Formula & Symmetry & Case & Theory & Remark & Result \\
\hline
tetragonal La$_{2}$Ta$_{2}$O$_{5}$Se$_{2}$ & I4/mmm, tetragonal & - & DFT-r2SCAN & - & density of states within about 0.4 eV of the Fermi level 0.342 states/eV per atom \\
YInSe3 & P21/m & (010) surface, 8.3 Å film & DFT-HSE06 & - & ionization potential 6.42 eV \\
orthorhombic Hf$_{2}$Zn$_{2}$Ga(110) surface & Cmmm, orthorhombic & 4.0 Å thick film & r²SCAN+SOC & - & density of states within about 0.2 eV of the Fermi level 0.722 states/eV per atom \\
Ir2Ni & Pnma & (001) surface, 11.8 Å film & DFT (LDA) & - & work function 5.11 eV \\
monoclinic CdHg$_{2}$Se$_{3}$(010) surface & Cc, monoclinic & 6.5 Å thick film & DFT (LDA) & - & electron affinity 4.40 eV \\
chalcopyrite CuGaS$_{2}$ & - & scandium dopant on a copper site, 1/10 substitution & DFT-PBEsol & doubtful & substitution energy 0.14 eV \\
orthorhombic MgZn$_{2}$CdO$_{4}$ & Pmmm, orthorhombic & - & DFT-PBEsol & - & transverse speed of sound in a polycrystal 3.295 km/s; elastic Debye temperature 500.7 K \\
trigonal Hf$_{2}$Ni$_{3}$CuAl$_{2}$(11-20) surface & P3m1, trigonal & 4.1 Å thick film & DFT-r2SCAN & - & density of states within about 0.2 eV of the Fermi level 0.755 states/eV per atom \\